MnTiF6 in Fm-3m, +1% uniaxial strain along [111] by MACE-MPA-0 (machine-learned potential) → volume 16.4 Å³ per atom
Nb3W4Mo in P4/mmm by optB88-vdW → volume 16.7 Å³ per atom
BaHOBr in P3m1 by r²SCAN+D4 → volume 21.7 Å³ per atom
Na2PdH6 in Fm-3m, uniaxial strain ∥ [001]: +3% by r2SCAN → volume 10.8 Å³ per atom
VMo3 in Immm by PET-MAD-S 1.6 (machine-learned potential) → volume 15.0 Å³ per atom
Ga3NAs2 in I-4m2, +0.5% (001) biaxial strain by MS-PBEl → volume 18.9 Å³ per atom
CsCo2P2 in I4/mmm, uniaxial strain ∥ [001]: +0.8% by HSE06 → volume 19.3 Å³ per atom
zincblende Si0.5Ge0.5, uniaxial strain ∥ [110]: +0.75% by MS2 → volume 21.5 Å³ per atom
Rh2NiGe in P4/mmm by PET-OMat-S (machine-learned potential) → volume 13.3 Å³ per atom
Fr2MoCuI6 in Fm-3m by PBEsol (remark: not the ground state) → volume 35.8 Å³ per atom
BeAg2TiSe4 in I-4, at 3 GPa by LDA → volume 21.0 Å³ per atom
ZrAgGe2 in P4/nmm by HSE06 → volume 18.0 Å³ per atom